Crystal & Space group & Functional & Density [g/cm³] & Energy above competing phases [meV/atom] \\
\hline
Dy₂MgZrO₆ & P2₁/c, no. 14 & r2SCAN & 7.33 & 48 \\